First-principles data

cubic In7Y (Fm-3m), gallium at the indium position (Ga_{In}) (next to 12 In), 1 in every 28 substituted / DFT (PBEsol) / density of states within about 0.4 eV of the Fermi energy: 0.470 states/eV per atom
Ag3Cu2InSn2 (Pm), Au substituting for Ag (next to 2 Ag, 4 Cu, 2 In and 3 Sn), 1 in 12 / r²SCAN+D3(BJ)-ATM+SOC / density of states within about 0.4 eV of the Fermi energy: 0.308 states/eV per atom
orthorhombic Nb2HfSb (Cmcm), tin at the antimony position (Sn_{Sb}), 5.56% Sn doping / DFT (PBEsol) / density of states within about 0.4 eV of the Fermi energy: 0.727 states/eV per atom
rhombohedral AlGa2Rh4Y (R-3m), neutral rhodium-on-gallium antisite defect (Rh_{Ga}), 32-site supercell / DFT (PBEsol) / density of states within about 0.4 eV of the Fermi energy: 0.374 states/eV per atom
cubic Nb3TiCN3 (Pm-3m), sulfur at the carbon position (S_{C}), 1 in every 4 substituted / r2SCAN meta-GGA / density of states within about 0.4 eV of the Fermi energy: 0.406 states/eV per atom
monoclinic ordered Hf0.5Ti0.5SSe (P2/m), neutral selenium vacancy (V_{Se}), 24-site supercell / rev-vdW-DF2 / density of states within about 0.4 eV of the Fermi energy: 0.479 states/eV per atom
orthorhombic Rh2HgPdO6 (Cmmm), sulfur at the oxygen position (S_{O}) (2-fold site), 1 in every 18 substituted / rMS-RPBEl / density of states within about 0.4 eV of the Fermi energy: 0.626 states/eV per atom
monoclinic Al5Cu2Ag3 (Cm), zinc at the aluminum position (Zn_{Al}) (next to 1 Ag, 6 Al and 5 Cu), 1 in every 15 substituted / HSE06 hybrid DFT / density of states within about 0.4 eV of the Fermi energy: 0.205 states/eV per atom
tetragonal Nb5Ba2O9 (P4/mmm), gold at the niobium position (Au_{Nb}) (5-fold site), 1 in every 10 substituted / v2-sregTM / density of states within about 0.4 eV of the Fermi energy: 0.137 states/eV per atom
MgLaSn (I4/mmm), neutral La vacancy, 30-atom cell / DFT (PBEsol) (remark: doubtful: the average over energy may be far from the value at the Fermi level itself, and can even change the other way) / density of states within about 0.4 eV of the Fermi energy: 0.594 states/eV per atom
Ag8As (I4/mmm), Au substituting for Ag (next to 10 Ag and 2 As), 1 in 24 / WC / density of states within about 0.4 eV of the Fermi energy: 0.303 states/eV per atom
MgRh2 (Fd-3m) / r2SCAN meta-GGA / density of states within about 0.4 eV of the Fermi energy: 0.935 states/eV per atom
RuIr6Ga (P4/mmm), Co substituting for Ru, 1 in 4 / DFT (PBEsol) / density of states within about 0.4 eV of the Fermi energy: 0.787 states/eV per atom / near-EF spin polarization: 2.76 % / total spin moment ms of the cell: 1.766 Bohr magnetons / largest local spin magnetic moment μ_spin: 1.436 Bohr magnetons
orthorhombic Pt3Ni3Co4 (Cmmm) / HSE06 hybrid DFT / density of states within about 0.4 eV of the Fermi energy: 0.382 states/eV per atom / near-EF spin polarization: -46.90 % / largest local spin magnetic moment μ_spin: 2.275 Bohr magnetons
cubic AlMn (Pm-3m), antimony at the aluminum position (Sb_{Al}), 1 in every 16 substituted / v2-sregTM / density of states within about 0.4 eV of the Fermi energy: 0.925 states/eV per atom / near-EF spin polarization: -78.68 % / total spin moment ms of the cell: 28.11 Bohr magnetons / largest local spin magnetic moment μ_spin: 1.924 Bohr magnetons
orthorhombic VTiO4 (Pmc21), bismuth at the vanadium position (Bi_{V}), 1 in every 4 substituted / DFT (PBEsol) / density of states within about 0.4 eV of the Fermi energy: 0.184 states/eV per atom / near-EF spin polarization: 38.53 % / total spin moment ms of the cell: 1.996 Bohr magnetons / largest local spin magnetic moment μ_spin: 0.623 Bohr magnetons
rhombohedral TaHfC2 (R-3m), neutral tantalum-on-hafnium antisite defect (Ta_{Hf}), 28-site supercell / WC / density of states within about 0.4 eV of the Fermi energy: 0.277 states/eV per atom
Hf6In5Sb (Cmmm) / mBEEF / density of states within about 0.4 eV of the Fermi energy: 0.602 states/eV per atom
cubic RuNbK2O6 (Fm-3m), neutral potassium vacancy (V_{K}), 30-site supercell / DFT (PBEsol) / density of states within about 0.4 eV of the Fermi energy: 0.445 states/eV per atom
cubic Ga6IrRuBa2 (Fm-3m), tin at the gallium position (Sn_{Ga}), 1 in every 24 substituted / r2SCAN meta-GGA (remark: doubtful: this method may have relaxed the cell to another structure than the given one) / density of states within about 0.4 eV of the Fermi energy: 0.319 states/eV per atom
La2Ag4AlCdIn2 (P4mm) / vdW-DF3-opt1 / density of states within about 0.4 eV of the Fermi energy: 0.666 states/eV per atom
orthorhombic Ga3ZnAu4Y2 (C222) / r2SCAN meta-GGA / density of states within about 0.4 eV of the Fermi energy: 0.434 states/eV per atom
tetragonal Ni2FeS4 (I41/amd), manganese at the nickel position (Mn_{Ni}), 1 in every 8 substituted / r2SCAN meta-GGA (remark: doubtful) / density of states within about 0.4 eV of the Fermi energy: 0.407 states/eV per atom / near-EF spin polarization: -32.01 % / total spin moment ms of the cell: 7.939 Bohr magnetons / largest local spin magnetic moment μ_spin: 3.094 Bohr magnetons
tetragonal NbTi2Ge2 (P4/mbm), neutral germanium vacancy (V_{Ge}), 40-site supercell / AM05 / density of states within about 0.4 eV of the Fermi energy: 0.654 states/eV per atom
triclinic InAu4Si (P-1), neutral gold vacancy (V_{Au}) (site 4 of 4), 36-site supercell / HSE03 / density of states within about 0.4 eV of the Fermi energy: 0.279 states/eV per atom
Sr3AuSn3 (P-1), neutral He interstitial, 28-atom cell / r²SCAN+D3(BJ) / density of states within about 0.4 eV of the Fermi energy: 0.272 states/eV per atom
tetragonal Ni4La2GeP3 (P-4m2) / optB88-vdW / density of states within about 0.4 eV of the Fermi energy: 0.554 states/eV per atom
cubic YCa6Se8 (Fm-3m), neutral hydrogen in an interstitial position (H_{i}), 30-site supercell / r²SCAN+D3(BJ)-ATM / density of states within about 0.4 eV of the Fermi energy: 0.286 states/eV per atom
orthorhombic Zn3AgBa2 (Fmmm) / WC / density of states within about 0.4 eV of the Fermi energy: 0.630 states/eV per atom
orthorhombic Ag3Y3Cd4Mg2 (Imm2) / DFT-LDA / density of states within about 0.4 eV of the Fermi energy: 0.446 states/eV per atom
V3AlC2 (P63/mmc), neutral Al-on-V antisite (3-fold site), 48-atom cell / r2SCAN meta-GGA / density of states within about 0.4 eV of the Fermi energy: 0.466 states/eV per atom
orthorhombic Ni2PO5 (Fddd) / HSE06 hybrid DFT / density of states within about 0.4 eV of the Fermi energy: 0.089 states/eV per atom / largest local spin magnetic moment μ_spin: 1.506 Bohr magnetons